DFT results

triclinic strontium metasilicate (space group P-1)
functional: DFT-r2SCAN
Frohlich mass (hole): 5.2 m_e
Frohlich mass (electron): 0.48 m_e

monoclinic BiO3Sr
functional: DFT-r2SCAN
Frohlich mass (hole): 1.4 m_e
Frohlich mass (electron): 0.40 m_e